Relaxed structures from a DFT study of an O vacancy near the interface of GeO2 on Ge(111)

They can include metastable forms and reference structures, such as a clean host or a free molecule. Learned potentials proposed many of the starting structures, and made any amorphous part.

A periodic cell (Ge119H4O63, charge -2), relaxed in r2SCAN:
186
Lattice="12.0419 0 0 -2.007 10.4286 0 0.332 0.7601 27.855" pbc="T T T"
Ge 4.188 0.174 0.792
Ge 6.183 3.654 0.782
Ge 2.095 3.583 0.91
Ge 4.106 7.187 0.851
Ge 11.909 0.252 0.975
Ge -0.01 7.114 0.975
Ge 10.091 3.703 1.099
Ge 8.128 0.207 1.179
Ge 8.181 7.231 1.17
Ge 0.021 9.513 1.486
Ge 4.154 2.49 1.621
Ge 2.094 5.975 1.586
Ge 6.1 5.994 1.597
Ge 0.068 2.532 1.805
Ge 8.084 2.543 1.848
Ge 4.077 9.43 1.788
Ge 10.104 5.978 1.956
Ge 8.074 9.479 2.034
Ge 0.085 9.469 4.05
Ge 4.14 2.483 4.114
Ge 2.094 5.957 4.086
Ge 6.115 5.963 4.099
Ge 0.102 2.499 4.244
Ge 4.105 9.443 4.231
Ge 8.101 2.529 4.282
Ge 10.126 5.948 4.36
Ge 8.12 9.449 4.422
Ge 4.103 4.808 4.939
Ge 2.123 1.325 4.98
Ge 6.101 1.332 5.049
Ge 2.066 8.273 4.962
Ge 10.117 1.373 5.089
Ge 0.129 4.804 5.062
Ge 8.064 4.836 5.095
Ge 6.08 8.24 5.067
Ge 10.17 8.289 5.074
Ge 4.114 4.793 7.411
Ge 2.128 1.306 7.458
Ge 6.123 1.329 7.501
Ge 10.128 1.35 7.52
Ge 0.132 4.771 7.508
Ge 8.084 4.814 7.541
Ge 6.101 8.236 7.521
Ge 2.098 8.251 7.453
Ge 10.16 8.251 7.526
Ge 2.151 3.622 8.309
Ge 6.068 3.642 8.342
Ge 10.111 3.672 8.317
Ge 0.119 7.075 8.326
Ge 4.087 7.073 8.329
Ge 2.118 10.573 8.283
Ge 6.12 10.57 8.302
Ge 10.127 10.581 8.263
Ge 8.114 7.119 8.383
Ge 2.145 10.567 10.734
Ge 10.129 10.568 10.694
Ge 2.165 3.611 10.777
Ge 6.056 3.628 10.809
Ge 10.115 3.66 10.76
Ge 0.134 7.034 10.769
Ge 4.101 7.039 10.812
Ge 6.146 10.559 10.756
Ge 8.12 7.079 10.867
Ge 0.103 2.47 11.423
Ge 0.106 9.389 11.401
Ge 8.076 2.463 11.515
Ge 4.14 9.379 11.548
Ge 8.151 9.417 11.644
Ge 4.107 2.395 11.726
Ge 2.108 5.894 11.733
Ge 6.088 5.915 11.745
Ge 10.156 5.956 11.676
Ge 0.164 2.617 13.809
Ge 0.156 9.348 13.788
Ge 8.105 2.457 13.943
Ge 4.204 9.341 13.992
Ge 10.292 5.834 14.138
Ge 8.22 9.431 14.138
Ge 2.009 5.819 14.239
Ge 4.11 2.337 14.259
Ge 6.098 5.824 14.264
Ge 10.211 1.436 14.549
Ge 1.934 1.177 14.626
Ge 2.127 8.251 14.678
Ge 8.211 4.738 14.804
Ge 10.276 8.224 14.776
Ge 6.212 1.164 14.909
Ge 6.207 8.221 14.861
Ge 4.019 4.64 15.102
Ge 0.089 4.623 15.325
O 10.088 2.101 16.216
O 1.244 0.998 16.288
H 8.379 4.604 16.311
O 1.847 8.827 16.366
O 6.5 0.661 16.628
O 10.667 8.508 16.563
O 6.321 8.447 16.653
O 3.924 4.244 16.807
O 3.899 7.152 17.241
Ge -1.248 10.1 17.316
O 6.698 3.163 17.633
O 6.39 5.825 17.552
Ge -0.026 6.519 17.567
Ge 10.289 1.499 17.817
Ge 5.553 7.338 17.765
Ge 2.535 8.115 17.811
O 9.163 10.417 17.895
Ge 7.036 1.509 18.059
Ge 2.539 4.036 18.055
O 8.707 1.245 18.488
O 3.107 2.31 18.588
O 1.308 7.202 18.601
O -0.093 10.037 18.621
O 11.223 2.71 18.678
Ge 6.852 4.554 18.651
O 3.3 9.3 18.805
O 8.564 4.677 18.989
O 10.984 6.173 18.966
Ge 2.428 1.046 19.53
O 3.374 4.944 19.472
O 8.555 7.484 19.531
O 5.694 7.767 19.451
O 6.251 1.249 19.602
Ge 9.454 5.989 19.713
O 6.103 4.476 20.227
Ge 3.26 10.361 20.169
Ge 11.744 2.555 20.341
Ge 7.152 8.079 20.367
O 7.233 9.811 20.413
O 1.039 1.458 20.529
O 1.655 10.845 20.628
Ge 4.433 4.65 20.766
O 0.208 4.101 20.944
O 10.338 2 21.232
O 9.805 5.612 21.385
O 4.028 9.607 21.544
O 0.383 6.765 21.709
Ge 7.679 10.885 21.699
O 4.055 3.273 21.828
Ge -0.6 5.303 21.943
O 4.452 6.018 21.882
O 7.092 7.23 21.902
O 8.992 10.024 22.495
O 0.072 9.552 22.564
O 8.275 0.7 22.687
Ge 5.744 6.651 22.847
Ge 0.713 7.959 22.908
Ge 3.814 9.077 23.183
O 2.081 1.919 23.318
O 2.398 8.066 23.3
Ge 3.416 3.05 23.416
H 11.381 4.853 23.383
H 8.524 0.859 23.608
O 5.117 8.039 23.71
Ge -0.029 10.703 23.877
O 6.269 5.412 24.016
O 2.79 4.524 24.144
Ge 9.075 9.825 24.203
O -0.173 7.492 24.357
O 3.895 10.373 24.361
O 8.8 8.137 24.489
O 4.596 2.455 24.591
O -1.47 10.452 24.803
O 7.865 10.827 24.976
O 1.186 10.401 25.106
Ge 4.705 0.831 25.262
O 9.973 3.077 25.704
Ge 2.924 5.078 25.789
Ge 6.146 5.485 25.764
O 9.223 5.76 25.823
Ge 0.404 6.772 25.815
O -0.137 5.109 25.913
O 2.137 6.633 25.93
Ge 8.506 7.334 25.99
O 4.508 5.536 26.332
O 6.8 7.038 26.252
Ge 10.089 1.453 26.352
Ge 10.333 4.587 26.535
O 6.838 4.27 26.845
O 5.112 0.916 26.944
O 2.351 3.952 26.998
O -0.155 7.788 27.101
O 11.632 1.287 27.158
H 4.418 8.114 27.191
O 8.664 1.023 27.261
O 8.946 8.371 27.311

A periodic cell (Ge119H4O63, charge +2), relaxed in r2SCAN:
186
Lattice="12.0419 0 0 -2.007 10.4286 0 0.332 0.7601 27.855" pbc="T T T"
Ge 4.181 0.186 0.843
Ge 6.187 3.735 0.837
Ge 11.863 0.349 0.93
Ge 2.081 3.659 0.933
Ge 4.101 7.256 0.879
Ge -0.015 7.191 0.974
Ge 10.067 3.819 1.107
Ge 8.167 7.328 1.145
Ge 8.107 0.279 1.152
Ge -0.023 9.59 1.484
Ge 4.145 2.541 1.599
Ge 2.087 6.052 1.603
Ge 6.096 6.077 1.62
Ge 0.037 2.617 1.795
Ge 4.083 9.488 1.835
Ge 8.088 2.609 1.861
Ge 10.086 6.087 1.958
Ge 8.052 9.566 2.021
Ge 4.118 2.534 4.109
Ge 2.077 6.024 4.097
Ge 6.104 6.027 4.124
Ge 0.051 9.537 4.056
Ge 0.071 2.565 4.248
Ge 8.092 2.586 4.305
Ge 4.097 9.5 4.27
Ge 10.107 6.037 4.371
Ge 8.098 9.52 4.421
Ge 4.082 4.863 4.936
Ge 2.094 1.391 4.984
Ge 2.038 8.339 4.96
Ge 6.08 1.394 5.056
Ge 10.099 1.43 5.12
Ge 0.106 4.877 5.052
Ge 8.057 4.901 5.101
Ge 6.072 8.299 5.086
Ge 10.142 8.372 5.101
Ge 4.081 4.843 7.418
Ge 2.094 1.361 7.475
Ge 6.09 1.378 7.51
Ge 0.107 4.845 7.502
Ge 2.06 8.309 7.453
Ge 6.079 8.291 7.54
Ge 10.099 1.399 7.564
Ge 8.069 4.878 7.555
Ge 10.13 8.335 7.566
Ge 12.11 0.23 8.342
Ge 2.106 3.676 8.309
Ge 6.047 3.697 8.321
Ge 10.104 3.736 8.309
Ge 0.084 7.141 8.347
Ge 4.049 7.132 8.313
Ge 2.083 10.619 8.293
Ge 6.074 10.616 8.325
Ge 8.093 7.184 8.4
Ge 2.125 3.654 10.786
Ge 6.047 3.671 10.78
Ge 10.106 3.73 10.751
Ge 0.088 7.106 10.806
Ge 4.067 7.101 10.798
Ge 2.109 10.583 10.753
Ge 6.076 10.593 10.787
Ge 10.1 10.639 10.803
Ge 8.084 7.171 10.889
Ge 8.086 2.519 11.45
Ge 0.064 2.561 11.532
Ge 0.084 9.444 11.514
Ge 4.073 9.398 11.642
Ge 4.087 2.433 11.655
Ge 2.078 5.942 11.694
Ge 6.053 5.962 11.676
Ge 10.105 6.012 11.684
Ge 8.082 9.508 11.7
Ge 8.099 2.541 13.85
Ge 0.094 9.371 13.929
Ge 0.072 2.526 13.969
Ge 4.086 9.329 14.136
Ge 4.087 2.33 14.158
Ge 2.102 5.899 14.209
Ge 6.075 5.903 14.166
Ge 10.074 5.999 14.174
Ge 8.078 9.522 14.205
Ge 6.235 1.242 14.737
Ge 1.95 1.214 14.77
Ge 10.064 1.515 14.8
Ge 8.086 4.75 14.839
Ge 0.028 4.791 14.938
Ge 2.009 8.237 14.943
Ge 10.131 8.371 14.865
Ge 4.079 4.615 14.953
Ge 6.123 8.224 14.952
O 6.947 1.013 16.402
O 9.973 2.323 16.436
H 8.148 4.591 16.353
O 1.376 1.075 16.484
O 10.421 8.639 16.636
O 3.871 4.158 16.716
O 1.617 8.292 16.72
O 6.368 8.185 16.755
O 3.933 6.946 17.325
Ge -1.331 10.176 17.385
Ge -0.016 5.045 17.491
O 6.223 5.493 17.849
Ge 5.567 7.136 17.881
Ge 2.336 7.29 17.967
O 9.159 10.733 17.998
Ge 7.074 1.248 18.079
O 3.654 1.7 18.116
Ge 10.303 1.814 18.069
Ge 4.295 3.305 18.122
O 1.479 5.753 18.164
O 6.162 2.885 18.337
O 10.838 6.074 18.293
O 11.589 3.266 18.481
O 8.653 1.588 18.739
O -0.229 9.958 18.742
O 8.692 4.416 18.8
O 4.286 10.366 18.873
Ge 6.981 4.411 18.971
Ge 2.729 0.843 19.366
Ge 9.542 5.856 19.419
O 8.429 7.196 19.363
O 3.973 4.277 19.533
O 5.689 7.701 19.526
O 2.544 8.142 19.485
O 1.708 2.031 20.141
Ge 0.167 2.793 20.135
Ge 3.259 9.627 20.088
O 10.8 1.717 20.263
O 7.464 9.679 20.3
Ge 7.209 7.967 20.372
O 1.928 10.706 20.479
O 6.522 4.4 20.643
Ge 4.803 4.428 21.084
O 9.929 5.465 21.053
O 0.371 4.127 21.177
Ge 7.974 10.958 21.354
O 4.21 9.466 21.531
O 0.247 6.865 21.645
O 4.577 5.965 21.852
Ge -0.622 5.374 21.967
O 7.161 7.249 21.956
O 8.663 1.368 22.101
O 4.335 3.109 22.093
O 9.173 10.33 22.443
O 0.12 9.634 22.535
Ge 5.816 6.644 22.915
Ge 0.683 8.014 22.881
H 8.76 1.381 23.067
O 2.402 7.988 23.092
Ge 3.809 9 23.184
O 2.146 1.915 23.351
H 11.153 4.991 23.396
Ge 3.493 2.995 23.625
O 5.105 7.984 23.761
Ge -0.007 10.702 23.928
O 6.306 5.391 24.051
O 2.895 4.537 24.175
Ge 9.046 10.025 24.169
O -0.176 7.542 24.324
O 3.861 10.371 24.257
O 8.672 8.351 24.422
O 9.857 0.677 24.82
O -1.461 10.476 24.827
O 4.584 2.394 24.852
O 1.212 10.293 25.111
Ge 4.732 0.712 25.351
O 9.87 3.239 25.72
O 9.268 5.953 25.729
Ge 2.947 5.161 25.816
Ge 6.181 5.549 25.815
O 2.15 6.715 25.821
Ge 0.408 6.835 25.806
O -0.159 5.184 25.883
Ge 8.488 7.495 25.935
O 6.792 7.141 26.193
Ge 10.019 1.6 26.317
O 4.534 5.597 26.359
Ge 10.288 4.743 26.534
O 6.902 4.374 26.903
O 2.318 4.064 27.011
O 3.149 11.093 27.017
O 11.567 1.395 27.115
O -0.132 7.859 27.087
O 8.632 1.06 27.224
H 4.424 8.184 27.22
O 8.922 8.496 27.281

A periodic cell (Ge119H4O63, charge +2), relaxed in r2SCAN:
186
Lattice="12.0419 0 0 -2.007 10.4286 0 0.332 0.7601 27.855" pbc="T T T"
Ge 4.203 0.231 0.784
Ge 6.191 3.681 0.789
Ge 4.108 7.221 0.836
Ge -0.019 7.152 0.933
Ge 11.921 0.314 0.97
Ge 2.098 3.613 0.951
Ge 10.086 3.761 1.11
Ge 8.175 7.28 1.149
Ge 8.139 0.245 1.175
Ge 0.037 9.556 1.462
Ge 2.098 6.021 1.573
Ge 6.108 6.029 1.59
Ge 4.172 2.53 1.653
Ge 0.064 2.586 1.825
Ge 4.095 9.466 1.777
Ge 8.101 2.581 1.859
Ge 10.108 6.039 1.958
Ge 8.099 9.522 2.028
Ge 0.085 9.531 4.032
Ge 4.142 2.538 4.132
Ge 2.092 6.02 4.071
Ge 6.113 6.016 4.096
Ge 4.103 9.502 4.215
Ge 0.096 2.559 4.253
Ge 8.103 2.586 4.288
Ge 10.124 6.029 4.367
Ge 8.122 9.51 4.412
Ge 4.102 4.866 4.942
Ge 2.124 1.383 4.987
Ge 2.071 8.336 4.952
Ge 6.088 8.298 5.05
Ge 6.115 1.385 5.056
Ge 10.124 1.426 5.094
Ge 0.136 4.872 5.053
Ge 8.075 4.896 5.098
Ge 10.18 8.371 5.095
Ge 4.1 4.857 7.411
Ge 2.093 8.331 7.435
Ge 2.119 1.379 7.466
Ge 6.126 1.395 7.503
Ge 10.126 1.416 7.52
Ge 0.128 4.85 7.494
Ge 8.086 4.886 7.546
Ge 6.089 8.318 7.496
Ge 10.15 8.361 7.557
Ge 0.091 0.267 8.339
Ge 2.136 3.693 8.321
Ge 6.068 3.713 8.329
Ge 10.128 3.733 8.303
Ge 4.087 7.147 8.295
Ge 0.12 7.157 8.304
Ge 6.129 10.64 8.309
Ge 2.119 10.651 8.281
Ge 8.101 7.204 8.354
Ge 10.119 3.723 10.743
Ge 0.12 7.137 10.737
Ge 2.148 10.646 10.727
Ge 2.162 3.697 10.8
Ge 6.053 3.701 10.789
Ge 4.111 7.133 10.761
Ge 8.066 7.197 10.821
Ge 6.148 10.64 10.764
Ge 10.12 10.71 10.801
Ge 0.112 9.482 11.405
Ge 8.083 2.551 11.499
Ge 10.109 6.043 11.526
Ge 4.142 9.45 11.533
Ge 0.11 2.639 11.609
Ge 4.115 2.476 11.724
Ge 2.12 6.012 11.665
Ge 6.072 5.984 11.717
Ge 8.146 9.502 11.689
Ge 0.161 9.458 13.788
Ge 8.104 2.578 13.913
Ge 10.064 6.015 13.95
Ge 4.229 9.442 13.964
Ge 0.127 2.676 14.082
Ge 4.137 2.389 14.248
Ge 6.068 5.917 14.233
Ge 2.146 6.066 14.157
Ge 8.166 9.515 14.199
Ge 10.123 1.505 14.666
Ge 10.266 8.323 14.708
Ge 1.995 1.239 14.763
Ge 2.162 8.464 14.771
Ge 6.267 1.252 14.859
Ge 8.145 4.809 14.859
Ge 0.05 5.089 14.929
Ge 6.165 8.265 14.94
Ge 4.006 4.686 15.086
O 1.44 0.81 16.412
O 9.905 2.015 16.355
H 8.367 4.74 16.362
O 6.662 0.617 16.494
O 1.912 8.926 16.502
O -1.105 8.26 16.555
O 6.279 8.306 16.723
O 3.776 4.211 16.781
Ge -0.331 6.442 17.078
O 3.837 7.09 17.334
Ge -1.165 9.923 17.38
O 9.141 10.118 17.559
O 6.769 3.032 17.74
Ge 10.282 1.21 17.841
O 6.244 5.672 17.795
Ge 5.501 7.247 17.881
Ge 2.389 7.927 17.867
Ge 7.102 1.344 18.018
O 10.418 5.85 18.05
O 1.04 6.821 18.103
Ge 2.643 3.961 18.171
O 8.721 0.982 18.572
O 2.965 2.239 18.602
O 11.392 2.284 18.646
Ge 6.777 4.376 18.846
O -0.202 9.951 18.82
O 8.396 7.436 19.22
O 6.085 0.786 19.288
O 8.428 4.562 19.378
O 2.685 8.66 19.386
O 3.335 4.948 19.505
Ge 9.381 6.016 19.451
O 5.636 7.936 19.475
Ge 2.372 0.993 19.679
Ge 3.155 10.109 20.23
O 5.892 4.07 20.309
Ge 7.183 8.062 20.319
Ge 11.73 2.49 20.355
O 7.525 9.746 20.475
O 0.106 4.163 20.579
O 1.076 1.5 20.723
O 1.684 10.921 20.69
Ge 4.314 4.557 20.892
O 10.18 6.171 20.968
O 10.316 2.005 21.245
O 4.06 9.679 21.636
Ge -0.468 5.403 21.702
O 0.758 6.678 21.686
O 7.162 7.032 21.739
O 3.662 3.239 21.834
Ge 7.809 10.845 21.792
O 4.497 5.963 21.91
O 0.278 9.471 22.618
O 9.205 10.146 22.591
O 6.354 10.98 22.725
Ge 5.849 6.592 22.822
Ge 0.93 7.87 22.939
H 11.254 4.843 23.067
Ge 3.96 9.06 23.261
O 2.592 7.988 23.415
O 1.976 1.777 23.518
Ge 3.279 2.939 23.501
O 5.335 8.049 23.63
H 8.568 0.753 23.65
O 6.36 5.381 24.013
Ge 0.042 10.53 24
O 2.716 4.439 24.214
O -0.067 7.343 24.286
Ge 9.151 9.789 24.282
O 4.621 2.363 24.482
O 8.663 8.135 24.461
O 4.041 10.315 24.483
O -1.338 10.115 24.964
O 7.975 10.876 24.98
O 1.314 10.291 25.182
Ge 4.792 0.798 25.279
O 9.925 3.107 25.737
Ge 2.92 5.036 25.834
Ge 6.171 5.448 25.761
O 9.249 5.798 25.808
Ge 0.427 6.728 25.823
O -0.125 5.074 25.946
O 2.154 6.595 26.017
Ge 8.471 7.339 25.986
O 4.529 5.475 26.303
O 6.783 7.001 26.299
Ge 10.116 1.489 26.365
Ge 10.322 4.613 26.544
O 6.867 4.255 26.869
O 5.153 1.055 26.958
O 2.375 3.92 27.065
O -0.167 7.782 27.069
O 11.674 1.358 27.156
H 4.429 8.14 27.176
O 8.706 1 27.269
O 8.928 8.399 27.289

A periodic cell (Ge119H4O63, charge +1, net moment 1 μB), relaxed in r2SCAN:
186
Lattice="12.0419 0 0 -2.007 10.4286 0 0.332 0.7601 27.855" pbc="T T T"
Ge 6.193 3.688 0.808
Ge 4.213 0.182 0.85
Ge 2.099 3.624 0.943
Ge 4.11 7.226 0.863
Ge 11.917 0.297 0.98
Ge -0.018 7.149 0.957
Ge 10.106 3.751 1.12
Ge 8.136 0.232 1.17
Ge 8.18 7.279 1.195
Ge 0.02 9.547 1.482
Ge 4.161 2.522 1.622
Ge 2.091 6.023 1.581
Ge 6.1 6.034 1.605
Ge 0.072 2.572 1.826
Ge 8.1 2.571 1.843
Ge 4.101 9.455 1.83
Ge 10.105 6.029 1.966
Ge 8.083 9.528 2.045
Ge 0.076 9.517 4.05
Ge 4.132 2.525 4.117
Ge 2.085 6.013 4.078
Ge 6.108 6.005 4.106
Ge 0.094 2.549 4.264
Ge 8.101 2.568 4.282
Ge 4.109 9.484 4.261
Ge 10.123 6.009 4.373
Ge 8.117 9.501 4.433
Ge 4.086 4.855 4.926
Ge 2.114 1.372 4.984
Ge 6.095 1.38 5.043
Ge 2.055 8.324 4.957
Ge 10.111 1.42 5.103
Ge 0.125 4.864 5.053
Ge 8.062 4.881 5.082
Ge 6.082 8.281 5.067
Ge 10.164 8.351 5.09
Ge 4.083 4.851 7.398
Ge 2.072 8.313 7.444
Ge 2.111 1.366 7.465
Ge 6.102 1.383 7.49
Ge 10.11 1.405 7.536
Ge 0.119 4.849 7.494
Ge 8.071 4.872 7.529
Ge 6.086 8.291 7.513
Ge 10.146 8.332 7.547
Ge 12.12 0.235 8.305
Ge 2.117 3.685 8.3
Ge 6.043 3.703 8.298
Ge 10.109 3.74 8.283
Ge 0.098 7.145 8.337
Ge 4.062 7.138 8.295
Ge 2.099 10.628 8.28
Ge 6.09 10.621 8.288
Ge 8.099 7.181 8.358
Ge 10.105 3.746 10.716
Ge 2.123 10.615 10.734
Ge 6.097 10.617 10.738
Ge 2.123 3.691 10.772
Ge 6.028 3.693 10.752
Ge 0.098 7.125 10.788
Ge 4.075 7.122 10.769
Ge 8.088 7.173 10.831
Ge 10.111 10.665 10.753
Ge 8.07 2.547 11.397
Ge 0.066 2.584 11.497
Ge 0.09 9.474 11.46
Ge 10.103 6.029 11.637
Ge 4.103 9.428 11.585
Ge 8.102 9.507 11.623
Ge 4.069 2.463 11.656
Ge 2.092 5.985 11.693
Ge 6.059 5.983 11.652
Ge 8.073 2.57 13.789
Ge 0.059 2.626 13.925
Ge 0.095 9.426 13.862
Ge 6.074 5.923 14.145
Ge 10.097 5.997 14.11
Ge 4.135 9.385 14.058
Ge 8.12 9.515 14.104
Ge 4.032 2.374 14.166
Ge 2.072 5.976 14.206
Ge 10.059 1.496 14.62
Ge 1.869 1.244 14.746
Ge 6.194 1.296 14.681
Ge 8.1 4.774 14.797
Ge 10.164 8.355 14.784
Ge 4.049 4.68 14.941
Ge 6.165 8.259 14.895
Ge 2.049 8.366 14.854
Ge 0.029 4.854 14.976
O 9.841 2.13 16.294
H 8.157 4.594 16.313
O 1.179 1.056 16.413
O 6.768 1.056 16.383
O 10.521 8.566 16.544
O 1.797 8.712 16.615
O 3.874 4.297 16.72
O 6.512 8.24 16.68
O 4.022 7.245 17.259
Ge -1.4 10.106 17.337
Ge 0.157 5.103 17.615
Ge 10.152 1.543 17.882
O 6.187 5.606 17.884
O 1.558 6.152 17.901
Ge 5.646 7.294 17.857
Ge 2.418 7.642 17.86
O 9 10.449 17.898
Ge 6.949 1.337 18.046
Ge 4.198 3.429 18.144
O 3.392 1.9 18.16
O 6.083 2.987 18.333
O 10.861 6.136 18.264
O 8.559 1.511 18.669
O 11.206 2.716 18.656
O -0.271 9.992 18.681
O 8.656 4.481 18.863
O 4.13 10.514 18.879
Ge 6.944 4.509 18.991
O 8.414 7.257 19.266
Ge 2.55 0.93 19.398
Ge 9.566 5.94 19.379
O 3.902 4.415 19.55
O 5.746 7.905 19.485
O 2.502 8.319 19.468
Ge 3.142 9.8 20.123
O 1.411 1.844 20.331
Ge -0.14 2.625 20.269
Ge 7.282 8.068 20.335
O 7.623 9.769 20.349
O 1.808 10.871 20.488
O 0.249 4.254 20.72
O 6.458 4.433 20.658
Ge 4.743 4.513 21.095
O 9.954 5.771 21.058
O 10.631 1.948 21.239
O 0.474 6.833 21.642
O 4.094 9.603 21.552
Ge 7.952 10.827 21.697
Ge -0.542 5.399 21.806
O 4.574 6.045 21.887
O 7.206 7.265 21.887
O 4.233 3.177 22.067
O 8.468 0.648 22.549
O 0.26 9.596 22.581
O 9.232 10.016 22.562
Ge 5.875 6.711 22.886
Ge 0.814 7.965 22.912
H 11.303 4.884 23.208
Ge 3.881 9.078 23.211
O 2.511 8.002 23.274
O 2.133 1.87 23.417
H 8.64 0.854 23.482
Ge 3.453 2.994 23.62
O 5.233 8.096 23.714
O 6.34 5.444 24.029
Ge 0.062 10.643 23.976
O 2.818 4.518 24.186
O -0.128 7.477 24.303
Ge 9.166 9.818 24.284
O 3.955 10.423 24.32
O 8.768 8.152 24.517
O 4.609 2.44 24.813
O -1.347 10.319 24.919
O 7.965 10.908 24.93
O 1.297 10.317 25.171
Ge 4.796 0.775 25.364
O 9.942 3.113 25.735
Ge 2.926 5.124 25.827
Ge 6.169 5.507 25.793
Ge 0.396 6.783 25.807
O -0.15 5.123 25.857
O 9.22 5.788 25.856
O 2.132 6.674 25.917
Ge 8.505 7.359 26.037
O 4.519 5.592 26.312
O 6.798 7.065 26.281
Ge 10.103 1.486 26.36
Ge 10.342 4.617 26.555
O 6.835 4.283 26.867
O 5.226 0.782 27.031
O 2.344 4.003 27.027
O -0.187 7.792 27.084
O 8.69 0.985 27.25
O 11.652 1.336 27.159
H 4.431 8.17 27.206
O 8.941 8.423 27.332

A periodic cell (Ge119H4O63, charge +1, net moment 1 μB), relaxed in r2SCAN:
186
Lattice="12.0419 0 0 -2.007 10.4286 0 0.332 0.7601 27.855" pbc="T T T"
Ge 4.195 0.221 0.803
Ge 6.182 3.691 0.829
Ge 2.085 3.633 0.947
Ge -0.021 7.168 0.95
Ge 4.105 7.234 0.855
Ge 11.912 0.314 0.976
Ge 10.089 3.77 1.126
Ge 8.133 0.251 1.177
Ge 8.17 7.288 1.183
Ge 0.017 9.568 1.471
Ge 4.146 2.537 1.638
Ge 2.085 6.036 1.576
Ge 6.094 6.044 1.606
Ge 0.057 2.589 1.825
Ge 4.082 9.48 1.787
Ge 8.093 2.587 1.861
Ge 10.101 6.051 1.966
Ge 8.08 9.538 2.035
Ge 0.076 9.541 4.045
Ge 4.13 2.543 4.129
Ge 2.086 6.031 4.077
Ge 6.107 6.024 4.11
Ge 4.099 9.512 4.226
Ge 0.092 2.567 4.26
Ge 8.101 2.59 4.294
Ge 10.125 6.035 4.379
Ge 8.114 9.517 4.422
Ge 4.086 4.873 4.934
Ge 2.058 8.348 4.946
Ge 2.111 1.394 4.99
Ge 6.098 1.398 5.05
Ge 6.069 8.31 5.048
Ge 10.113 1.434 5.093
Ge 0.127 4.88 5.053
Ge 8.065 4.904 5.093
Ge 10.163 8.38 5.094
Ge 4.093 4.867 7.407
Ge 2.084 8.344 7.433
Ge 2.116 1.393 7.474
Ge 6.118 1.405 7.501
Ge 10.121 1.422 7.521
Ge 0.13 4.863 7.495
Ge 8.08 4.894 7.542
Ge 6.077 8.325 7.493
Ge 10.145 8.367 7.557
Ge 4.116 0.231 8.28
Ge 12.125 0.274 8.329
Ge 2.128 3.707 8.325
Ge 6.055 3.724 8.319
Ge 10.123 3.746 8.283
Ge 0.108 7.17 8.301
Ge 4.067 7.155 8.291
Ge 8.082 7.217 8.338
Ge 6.114 10.647 8.299
Ge 10.123 3.74 10.717
Ge 0.114 7.15 10.738
Ge 2.147 10.659 10.733
Ge 2.161 3.714 10.81
Ge 6.048 3.714 10.781
Ge 4.093 7.141 10.765
Ge 8.052 7.21 10.803
Ge 6.14 10.646 10.756
Ge 10.121 10.714 10.792
Ge 8.088 2.568 11.449
Ge 0.107 9.494 11.41
Ge 10.086 6.063 11.492
Ge 4.134 9.456 11.536
Ge 0.102 2.645 11.581
Ge 4.108 2.485 11.727
Ge 2.096 6.025 11.688
Ge 6.055 6 11.704
Ge 8.138 9.515 11.674
Ge 0.153 9.472 13.801
Ge 8.117 2.597 13.852
Ge 10.021 6.036 13.912
Ge 4.225 9.45 13.976
Ge 0.109 2.663 14.05
Ge 6.031 5.93 14.221
Ge 2.093 6.087 14.201
Ge 8.162 9.523 14.19
Ge 4.121 2.407 14.263
Ge 10.107 1.508 14.664
Ge 10.254 8.33 14.709
Ge 1.968 1.248 14.77
Ge 6.289 1.29 14.798
Ge 8.107 4.82 14.813
Ge 2.147 8.495 14.795
Ge -0.038 5.059 14.867
Ge 6.173 8.277 14.946
Ge 3.962 4.709 15.071
H 8.354 4.717 16.317
O 6.964 0.733 16.37
O 1.356 0.804 16.405
O 9.974 2.048 16.357
O 1.969 8.981 16.538
O -1.142 8.238 16.574
O 6.406 8.28 16.732
O 3.79 4.26 16.791
Ge -0.364 6.369 17.096
O 3.943 7.151 17.274
Ge -1.187 9.9 17.388
O 6.263 5.607 17.729
O 1.263 6.577 17.727
O 9.138 10.152 17.683
Ge 2.441 7.868 17.814
Ge 10.326 1.288 17.87
Ge 5.589 7.216 17.858
Ge 7.135 1.267 18.012
O 6.443 2.868 18.021
Ge 2.766 3.919 18.198
O 3.044 2.179 18.521
O 8.764 1.182 18.644
O 10.804 6.091 18.557
O 11.452 2.372 18.656
Ge 6.805 4.359 18.831
O -0.151 9.906 18.783
O 4.199 10.557 18.922
O 8.539 4.476 19.009
O 8.419 7.313 19.375
O 2.512 8.427 19.447
O 3.502 4.881 19.509
O 5.667 7.794 19.499
Ge 2.461 0.939 19.613
Ge 9.405 5.89 19.568
Ge 3.186 9.886 20.146
Ge 11.829 2.473 20.368
O 6.115 4.356 20.435
Ge 7.174 8.018 20.383
O 7.485 9.72 20.421
O 1.833 10.906 20.57
O 1.184 1.471 20.67
O 0.222 4.114 20.738
Ge 4.449 4.602 20.942
O 10.405 1.955 21.224
O 9.928 5.681 21.202
O 0.482 6.751 21.642
O 4.112 9.569 21.573
Ge 7.809 10.815 21.736
Ge -0.516 5.3 21.828
O 3.866 3.241 21.872
O 7.136 7.147 21.895
O 4.472 6.019 21.954
O 0.209 9.544 22.562
O 9.154 10.062 22.564
O 6.347 11.018 22.647
Ge 5.804 6.632 22.911
Ge 0.794 7.921 22.891
H 11.406 4.788 23.242
Ge 3.875 9.044 23.227
O 2.482 7.996 23.281
O 2.012 1.847 23.452
Ge 3.332 2.99 23.513
H 8.556 0.817 23.567
O 5.206 8.039 23.745
Ge 0.007 10.603 23.952
O 6.312 5.387 24.059
O 2.738 4.491 24.191
O -0.139 7.435 24.293
Ge 9.113 9.809 24.276
O 3.949 10.365 24.369
O 8.664 8.152 24.502
O 4.595 2.414 24.59
O -1.38 10.227 24.916
O 7.945 10.919 24.949
O 1.264 10.316 25.137
Ge 4.75 0.802 25.287
O 9.937 3.129 25.741
Ge 2.893 5.085 25.825
Ge 6.141 5.466 25.811
O 9.212 5.801 25.84
Ge 0.397 6.786 25.808
O -0.153 5.129 25.905
O 2.13 6.652 25.938
Ge 8.456 7.352 26.024
O 4.492 5.515 26.335
O 6.762 7.025 26.315
Ge 10.102 1.504 26.364
Ge 10.322 4.635 26.56
O 6.834 4.264 26.898
O 5.148 0.94 26.964
O 2.317 3.977 27.044
O -0.174 7.819 27.077
O 11.656 1.346 27.154
H 4.424 8.158 27.195
O 8.689 1.016 27.262
O 8.915 8.416 27.317
